Calculated properties

The reaction [C2H2N3]* + Hf(NMe2)4 → NMe2* + [C2H2N3]Hf(NMe2)3 (Hf(NMe2)4 = tetrakis(dimethylamido)hafnium) at a full inhibitor layer of 1,2,4-triazole (bound by triazole + OH* → C2H2N3* + H2O; 3.4 per nm²) on amorphous SiO₂ with 4.1 OH/nm² (1.45 nm² surface unit cell, gas-phase pressure of 10 Pa) was studied in transition-state theory on optB88-vdW//r2SCAN+rVV10 (remark: not checked against measurements; from a constrained structure, not a true saddle; one patch of a glass that a learned potential made; the slab has a lower form; with estimated vibrations), where its log10 of the net rate per site in s⁻¹, ignoring competing reactions (150 °C) equals -0.6, its log10 of the net rate per site in s⁻¹, ignoring competing reactions (250 °C) equals -1.4 and its log10 of the net rate per site in s⁻¹, ignoring competing reactions (350 °C) equals -2.0. The reaction O-[C3H9Si]* + MoO2Cl2 → O-MoO2Cl* + [C3H9Si]Cl at a full inhibitor layer of chlorotrimethylsilane (bound by SiMe3Cl + H* → SiC3H9* + HCl; 2.7 per nm²), less one molecule per cell, on amorphous Al₂O₃ with 7.2 OH/nm² (1.11 nm² surface unit cell, gas-phase pressure of 10 Pa) was studied in transition-state theory on rev-vdW-DF2//r2SCAN+rVV10 (remark: not checked against measurements; one patch of a glass that a learned potential made; the slab has a lower form; with estimated vibrations), where its log10 of the net rate per site in s⁻¹, ignoring competing reactions (250 °C) equals -5.5, its log10 of the net rate per site in s⁻¹, ignoring competing reactions (400 °C) equals -4.7 and its log10 of the net rate per site in s⁻¹, ignoring competing reactions (550 °C) equals -4.1. The reaction N-H* + Hf(NMe2)4 → N-Hf(NMe2)3* + HNMe2 (Hf(NMe2)4 = tetrakis(dimethylamido)hafnium) at a full inhibitor layer of CF3COOH (bound by CF3COOH + NH2* → C2O2F3* + NH3; 3.4 per nm²) on amorphous Si3N4 with 4.3 NH2 and 4.3 NH per nm² (1.16 nm² cell, gas at 10 Pa) was studied in transition-state theory on r2SCAN+rVV10 (remark: not checked against measurements; its edge-sharing tetrahedra may be unusually reactive; one patch of a glass that a learned potential made; the slab has a lower form; with estimated vibrations), where its log10 of the net rate per site in s⁻¹, ignoring competing reactions (150 °C) equals -13.2, its log10 of the net rate per site in s⁻¹, ignoring competing reactions (250 °C) equals -11.8 and its log10 of the net rate per site in s⁻¹, ignoring competing reactions (350 °C) equals -10.9. The reaction O-H* + HfCl4 → O-HfCl3* + HCl on (OH + H)/Si(100)-(2×1) (1 OH and 1 H per dimer, all OH on the same side of the row) (1.18 nm² surface unit cell, gas-phase pressure of 10 Pa) was studied in transition-state theory on ωB97M-V//r2SCAN+rVV10 (remark: r2SCAN+rVV10 missed its lab check on sticking probabilities), where its log10 of the net rate per site in s⁻¹, ignoring competing reactions (150 °C) equals 3.9, its log10 of the net rate per site in s⁻¹, ignoring competing reactions (250 °C) equals 4.1, its log10 of the net rate per site in s⁻¹, ignoring competing reactions (350 °C) equals 3.8 and its log10 of the net rate per site in s⁻¹, ignoring competing reactions (450 °C) equals 3.3. The reaction MoCl5 → MoCl4* + Cl* at a full inhibitor layer of butylamine (bound by BuNH2 → C4H10N* + ½ H2; 6.1 per nm²) on pristine W(110) (1.48 nm² surface unit cell, gas-phase pressure of 10 Pa) was studied in transition-state theory on rev-vdW-DF2//r2SCAN+rVV10 (remark: not checked against measurements; each molecule is taken to wait as the bound ion; from a constrained structure, not a true saddle; the adsorbed precursor is ionized, so this holds only at about one per cell; the final products' energy is unknown; the top may be a constrained point on the way into the layer; with estimated vibrations), where its log10 of the net rate per site in s⁻¹, ignoring competing reactions (250 °C) equals -19.8, its log10 of the net rate per site in s⁻¹, ignoring competing reactions (400 °C) equals -15.6 and its log10 of the net rate per site in s⁻¹, ignoring competing reactions (550 °C) equals -12.9. Within transition-state theory on optB88-vdW//r2SCAN+rVV10, the reaction Hf(OtBu)4 → C16H35HfO4* + H* (by C-H scission; Hf(OtBu)4 = tetrakis(tert-butoxo)hafnium) at a full inhibitor layer of bis(dimethylamino)dimethylsilane (bound by SiMe2(NMe2)2 → SiC6H17N2* + ½ H2; 1.9 per nm²), less one molecule per cell, on pristine Ru(0001) (1.57 nm² surface unit cell, gas-phase pressure of 10 Pa) (remark: not checked against measurements; assumes that the H is carried off; with estimated vibrations) is found to have a log10 of the net rate per site in s⁻¹, ignoring competing reactions (150 °C) of 3.3, a log10 of the net rate per site in s⁻¹, ignoring competing reactions (250 °C) of 3.3 and a log10 of the net rate per site in s⁻¹, ignoring competing reactions (350 °C) of 2.0. The reaction O-H* + Hf(NMe2)4 → O-Hf(NMe2)3* + HNMe2 (Hf(NMe2)4 = tetrakis(dimethylamido)hafnium) at a full inhibitor layer of butanal (bound by butanal + H* → C4H9O*; 3.0 per nm²) on m-ZrO₂(-111) hydroxylated with 4.5 bridging OH nm⁻² (1.33 nm² surface unit cell, gas-phase pressure of 10 Pa) was studied in transition-state theory on rev-vdW-DF2//r2SCAN+rVV10 (remark: not checked against measurements; an unconfirmed saddle; the separated products may be too high; with estimated vibrations), where its log10 of the net rate per site in s⁻¹, ignoring competing reactions (150 °C) equals -15.1, its log10 of the net rate per site in s⁻¹, ignoring competing reactions (250 °C) equals -13.6 and its log10 of the net rate per site in s⁻¹, ignoring competing reactions (350 °C) equals -12.6. Within transition-state theory on rev-vdW-DF2//r2SCAN+rVV10, the reaction [C5H7O2]* + MoCp2H2 → H* + [C5H7O2]MoH(C5H5)2* (MoCp2H2 = bis(cyclopentadienyl)dihydridomolybdenum) at a full inhibitor layer of acetylacetone (enol) (bound by Hacac → C5H7O2* + ½ H2; 3.4 per nm²), less one molecule per cell, on bare TiN(100) (1.78 nm² cell, gas at 10 Pa) (remark: not checked against measurements; a spectator ligand has slipped on or left its metal; from a constrained structure, not a true saddle; the constraint may raise the top; the product can fall back, so it assumes a further step that takes 1 s; with estimated vibrations) is found to have a log10 of the net rate per site in s⁻¹, ignoring competing reactions (150 °C) of -44.8, a log10 of the net rate per site in s⁻¹, ignoring competing reactions (250 °C) of -38.9 and a log10 of the net rate per site in s⁻¹, ignoring competing reactions (350 °C) of -34.9. Within transition-state theory on rev-vdW-DF2//r2SCAN+rVV10, the reaction Hf(NEtMe)4 → HfC12H32N4(H)* (in which the surface's O-H bond parts, with what it took from the surface in brackets; Hf(NEtMe)4 = tetrakis(ethylmethylamido)hafnium) at a full inhibitor layer of acetic acid (bound by AcOH + OH* → C2H3O2* + H2O; 6.7 per nm²), less one molecule per cell, on amorphous HfO₂ with 6.7 OH/nm² (1.19 nm² surface unit cell, gas-phase pressure of 10 Pa) (remark: not checked against measurements; crowded by its periodic images; one patch of a glass that a learned potential made; the product can fall back, so it assumes a further step that takes 1 s; with estimated vibrations) is found to have a log10 of the net rate per site in s⁻¹, ignoring competing reactions (150 °C) of -10.3, a log10 of the net rate per site in s⁻¹, ignoring competing reactions (250 °C) of -9.6 and a log10 of the net rate per site in s⁻¹, ignoring competing reactions (350 °C) of -9.8.